Calculations on a sulfur dopant on a selenium site (site 2 of 5) in In₇GaTe₃Se₅ (P3m1) (site fraction 1/15) with r2SCAN+D3(BJ) yield a lattice constant a of 4.097 angstrom, a c lattice constant of 34.32 angstrom, an average of the 3 shortest interatomic distances from the doping site of 2.560 angstrom and a change in average atomic volume of -0.447 %. With r²SCAN, we obtain for SrTe₂(100) (I4/mcm) (3.5 Å thin film) an EA of 3.66 eV. Calculations on HgAlBSnO6 (R3) with HSE06 yield a heat of formation of -1.79 eV atom⁻¹. With PBEsol, we obtain for the (100) surface of Sr5SSe4 (I4/mmm) (6.5 Å film) an ionisation energy of 3.70 eV. With r²SCAN, we obtain for face-centered cubic Ir(311) (6.9 Å thin film) a calculated electronic band gap of 0.00 eV. As measured, bulk Ir (fcc, Fm-3m) has a band gap of 0 eV (a metal, no gap). Calculations on a (100)-oriented surface of kullerudite (NiSe₂) (12.1 Å thin film) with r2SCAN+rVV10 yield a work function Φ of 5.14 eV. Calculations on TaMo₃SSe₇ (P3m1) with HSE06+D3(BJ) yield a density of states within about 0.4 eV of the Fermi energy of 0.157 states/eV per atom. With HSE06, we obtain for Na₂TiTeO₆(112̄0) (R3̄) (8.1 Å thin film) a calculated minimum direct energy gap of 3.623 eV. With r²SCAN, we obtain for neutral antisite platinum on the magnesium sublattice in Mg₂Pt₃Ga₂ (R3̄m) (28 atoms per supercell) a mean outward displacement of first-shell atoms from the defect site of -0.040 angstrom and a largest host-atom relaxation distance of 0.180 angstrom. With PBEsol, we obtain for Rb₄KF₅(110) (I4/m) (12.4 Å thin film) a calculated electronic band gap of 4.79 eV. With r2SCAN+rVV10, we obtain for La substituting for Ba in Ba3Cr2S6 (R-3c) (1 in 12) (remark: not the ground state) a calculated largest gap near EF of 0.469 eV and a calculated gap between the highest occupied and lowest unoccupied levels of 0.469 eV. Calculations on a tantalum dopant on a niobium site (site 1 of 3) in Nb₃V₂CN₄ (P3m1) (site fraction 1/12) with HSE12 yield a density of states within about 0.4 eV of the Fermi energy of 0.238 states/eV per atom.